Task: estimate the DFT (r2SCAN) result for an O atom (bonded to 1 In, 1 Ga and 1 Zn at 1.89 to 2.05 Å) in InGaZnO4 (amorphous, low density, 5.24 g/cm³) (defect-free, quenched sample 4) (remark: such values missed their lab check; a learned potential made the glass).
Answer: electric quadrupole coupling constant C_Q of the O-17 nucleus 4.78 MHz and quadrupolar asymmetry parameter ηQ 0.89